When the W(Mg) defect in normal spinel magnesium aluminum oxide (chemical potentials referenced to the elemental phases) is calculated with rev-vdW-DF2 with HSE06 band edges (remark: not checked against measurements), the formation energy with Fermi level in mid gap is 6.49 eV and the most stable charge with Fermi level in mid gap is 2 e. When the band of the torsion of OH bonded to Ge (one mode per cell) at the reacting site after the step O-H* + HfCl4 → O-HfCl3* + HCl on Ge(100)-(2×1), with one OH and one H on each dimer, and every OH on the same side of the row (1.3 nm² cell) is calculated with DFT-PBEsol (remark: not checked against measurements; the product may have lower forms; rough, from few k-points), the infrared intensity (per cell, summed over both in-plane directions) is 380 km/mol. When random substitution of rhodium by tungsten in RhAl (rhodium aluminide) (space group Pm-3m, no. 221) (6.1 defects per 100 lattice sites, i.e. 12% of the Rh sublattice, static lattice, directionally averaged) is calculated with PBEsol + Kubo-Greenwood, the residual resistivity is 135 μΩ cm and the residual resistivity per defect concentration is 22 μΩ cm per % of sites. When K on Ti's site in TiAl3 (space group I4/mmm) is calculated with optB86b-vdW on r²SCAN geometries (remark: not checked against measurements), the solution energy (against bulk K and bulk Ti) is 4.83 eV. We ran DFT (r2SCAN) on an O atom (bonded to 2 In and 2 Zn; 2.99 Å from the defect) at an O vacancy holding one H (charge -1; as H on metal; the missing O was bonded to 2 In and 2 Zn; nearest metals In at 1.7 Å, In at 2.1 Å, Zn at 2.3 Å, Zn at 2.3 Å and In at 3.2 Å) in amorphous multicomponent oxide with In, Ga and Zn cations in a mole ratio of 4:2:3 (remark: such values missed their lab check; a learned potential made the glass; metals trap two of the electrons, and in HSE06 such forms are almost never as stable as charge +1) and found that its quadrupole coupling C_Q of ¹⁷O is -0.77 MHz and its field-gradient asymmetry η is 0.23. When α-In2Se3-structured Ga2S3 bilayer, back to back with the fourfold sides outermost, AbBcA BaCcB → AbBcA CbAaC sliding (site letters run upward through the stack, cations lowercase and anions uppercase) is calculated with rev-vdW-DF2 (remark: not checked against measurements; this method probably binds layers somewhat too strongly), the interlayer binding energy is 16.99 meV/Å². When B on Ga's site next to a vacancy of N in wurtzite GaN (space group P63mc) (net spin 1 μB at charge +2 and 0 μB at charge +1, in a metastable form at charge +1) is calculated with DFT (r2SCAN) (remark: one charge is never the lowest (negative U); such barriers missed their lab check, and real ones can be far lower), the classical capture barrier from the configuration-coordinate curves (electron capture at charge +2) is 0.49 eV and the classical capture barrier from the configuration-coordinate curves (hole capture at charge +1) is 0.16 eV. We ran DFT (r2SCAN) on an O atom (bonded to 3 Ga; 2.66 Å from the defect) at interstitial H (charge -1; as a hydroxyl; nearest metals Ga at 2.4 Å, Ga at 2.6 Å, Ga at 2.7 Å, Zn at 3.0 Å and Ga at 3.2 Å) in amorphous Ga-Zn oxide (Ga:Zn = 5:1) (remark: not checked against measurements; a learned potential made the glass; metals trap two of the electrons; without the cell's charged background, about 0.2 eV higher per unit of positive charge; with the core hole its sign may differ) and found that its initial-state O 1s binding-energy shift (relative to its element's mean in the defect-free film) is -0.39 eV and its initial-state O 1s binding-energy shift (relative to the same atom without the defect) is -0.27 eV. When the reaction HI* → H* + I* on Ir(111) precovered with 1.9 hfac per nm² (1.61 nm² cell, hfac: hexafluoroacetylacetonate) is calculated with harmonic transition-state theory on rev-vdW-DF2 (remark: this method missed its lab check on clean surfaces' barriers; any barrier to entering the layer is left out; the saddle is mainly another motion than the bond's breaking), the log10 of the reaction probability per collision from the gas (300 °C, if the layer doesn't block it) is 0.0. When an In atom (bonded to 6 O; 3.53 Å from the defect) at interstitial H (charge -1; as a hydroxyl; nearest metals Zn at 2.5 Å, In at 2.6 Å, In at 2.8 Å, In at 2.9 Å and In at 3.3 Å) in amorphous In-Ga-Zn oxide (In:Ga:Zn = 10:1:1) is calculated with DFT (r2SCAN) (remark: such values missed their lab check, which had only other elements; a learned potential made the glass; it may ionize in a larger cell; metals trap two of the electrons, and in HSE06 such forms are almost never as stable as charge +1), the quadrupole coupling C_Q of ¹¹⁵In is 289 MHz and the field-gradient asymmetry η is 0.31. We ran PBEsol on r²SCAN+rVV10 geometries on a freestanding ZrO2 membrane with (001) faces and 6 cation layers, derived from the monoclinic P21/c polymorph (2x1 cell, bare film, Al-doped at 2 Zr sites with 1 O vacancy, cell area 54 Å², dopants in the 2nd cation layer) (remark: not checked against measurements) and found that its solution energy (taking up corundum and giving off monoclinic ZrO2) is 0.726 eV per Al and its change on doping in the vacuum-level step (face near the dopants minus far face) is 0.47 eV. We ran DFT (r2SCAN) on the H(i)-Zr(Y) associate in C-type yttria (charge -1, C1 symmetry, atom: the defect's H, with 4 Y and 6 O as neighbours) and found that its on-site force constant (stiffest axis, with all other atoms held) is 5.11 eV/Å², its on-site force constant (middle axis, with all other atoms held) is 4.51 eV/Å², its on-site force constant (softest axis, with all other atoms held) is 3.21 eV/Å² and its harmonic zero-point energy with H less that with D is 58 meV.